hydroxylated α-cristobalite SiO2(101) (4.9 single silanols/nm²), reaction Mo(PhEt)2 → Mo(PhEt)* + PhEt (Mo(PhEt)2 = bis(ethylbenzene)molybdenum), 1.63 nm² periodic slab model
functional: ωB97M-V//r²SCAN+rVV10
remark: not checked against measurements
reaction energy from the separated reactants to the separated products: 2.34 eV

a-HfO2 (6.7 OH/nm²), reaction O-H* + LaCp3 → O-La(C5H5)2* + CpH (LaCp3 = tris(cyclopentadienyl)lanthanum), 1.19 nm² periodic slab model
functional: rev-vdW-DF2//r²SCAN+rVV10
remark: not checked against measurements; one patch of a glass that a learned potential made
reaction energy before product desorption, relative to the separated reactants: -1.54 eV
reaction energy from the separated reactants to the separated products: -1.11 eV
ΔE_des (gaseous product): 0.43 eV

Si0.5Ge0.5(100)-(2×1), with one H on each dimer atom, reaction Ge-H* + PH2(tBu) → Ge-PH2* + isobutane (PH2(tBu) = (tert-butyl)phosphine), 1.22 nm² cell
functional: HSE06-D3(BJ)//r²SCAN+rVV10
remark: not checked against measurements; one random arrangement of the alloy
reaction energy before product desorption, relative to the separated reactants: -1.18 eV
reaction energy from the separated reactants to the separated products: -0.93 eV
ΔE_des (gaseous product): 0.25 eV

pristine Cu(111), reaction Hf(OiPr)4 → Hf(OiPr)3* + OiPr* (Hf(OiPr)4 = tetraisopropoxohafnium) at a full inhibitor layer of acetic acid (bound by AcOH → C2H3O2* + ½ H2; 6.7 per nm²), 1.48 nm² periodic slab model
functional: r²SCAN+rVV10
remark: not checked against measurements; a product has no bond to the surface, and might desorb; a surface atom is drawn up, over an unknown barrier; the inhibitors move aside, over an unknown barrier
reaction energy before product desorption, relative to the separated reactants: 0.79 eV

model native oxide of Mo: a-MoO3, 4.1 OH nm⁻², reaction [C4H10O3P]* + Ru(tmm)(CO)3 → [C4H10O3P]Ru(tmm)(CO)2* + CO (Ru(tmm)(CO)3 = tricarbonyl(trimethylenemethane)ruthenium) at a full inhibitor layer of butylphosphonic acid (bound by BuPO3H2 + OH* → PC4H10O3* + H2O; 3.4 per nm²), 1.46 nm² periodic slab model
functional: r²SCAN+rVV10
remark: not checked against measurements; one patch of a glass that a learned potential made
reaction energy before product desorption, relative to the separated reactants: 1.13 eV
reaction energy from the separated reactants to the separated products: 1.27 eV

bare Ru(0001), reaction Ru(tmm)(CO)3 → Ru(tmm)(CO)2* + CO* (Ru(tmm)(CO)3 = tricarbonyl(trimethylenemethane)ruthenium) at a full inhibitor layer of phenylphosphonic acid (bound by PhPO3H2 → PC6H6O3* + ½ H2; 1.9 per nm²), less one molecule per cell,, 1.57 nm² cell
functional: optB88-vdW//r²SCAN+rVV10
remark: not checked against measurements
reaction energy before product desorption, relative to the separated reactants: -3.28 eV

TiN(111), with a full layer of O in the places of the next N, and H on one O in three, carrying the product of O-H* + Ru(tmm)(CO)3 → O-Ru(CO)3(tmm·H)*, reaction Ru(CO)3(tmm·H)* + H2 → RuH(CO)3(tmm·H)* + H* (with that H on an atom that held the fragment), 0.93 nm² periodic slab model
functional: r²SCAN+rVV10
remark: not checked against measurements; a product has no bond to the surface, and might desorb; other bonds change too; the precursor's own reaction is doubtful; the reference surface relaxed to a lower form
reaction energy before product desorption, relative to the separated reactants: -0.35 eV

pristine Mo(110), reaction C3H10NSi* → CH3* + C2H7NSi* at a full inhibitor layer of hexamethyldisilazane (bound by SiMe3(NHSiMe3) → SiC3H10N* + SiC3H9*; 1.3 per nm²), 1.54 nm² periodic slab model
functional: optB88-vdW//r²SCAN+rVV10
remark: r2SCAN+rVV10 missed its lab check on layers' densities and losses; the products may lie far above their lowest places
ΔE_rxn to the adsorbed products: -0.27 eV